1. 2H-CuScO2 (space group P63/mmc): DFT (PBEsol) shear modulus of elasticity 47 GPa, elastic modulus (E) 127 GPa
2. hexagonal Nb₃VSe₆ (space group P6₃22, #182): DFT (r2SCAN) shear modulus of elasticity 62 GPa, elastic modulus (E) 149 GPa